Simulation summary

crystal & system & theory & remark & result \\
\hline
PtSe2 monolayer supported on a polar α-In2Se3-like Al2Se3 monolayer & 1×1 polar layer strained to the 1×1 PtSe2 lattice, with its polarization and tetrahedrally coordinated side toward the overlayer & HSE06 on r2SCAN+rVV10 geometries & not checked against measurements & valence band maximum relative to the vacuum above (at 0.20 of the way from Γ to M) -5.081 eV; share of the valence band maximum on layer 1 from the bottom 100 %; share of the valence band maximum on layer 2 from the bottom 0.00 %; conduction band minimum relative to the vacuum above (at 0.44 of the way from Γ to M) -4.143 eV; share of the conduction band minimum on layer 1 from the bottom 2 %; share of the conduction band minimum on layer 2 from the bottom 98 % \\
bilayer of GaSe-type Ga2SeTe (Se-Ga-Ga-Te from the bottom) on ZrSe2 in AbC AccA stacking & atomic planes listed from the bottom, A/B/C for anions, layers strained to share one in-plane unit cell & HSE06 on r2SCAN+rVV10 geometries & not checked against measurements & valence band maximum relative to the vacuum above (at Γ) -5.323 eV; share of the valence band maximum on layer 1 from the bottom 0.00 %; share of the valence band maximum on layer 2 from the bottom 100 %; conduction band minimum relative to the vacuum above (at M) -4.612 eV; share of the conduction band minimum on layer 1 from the bottom 99 %; share of the conduction band minimum on layer 2 from the bottom 1 % \\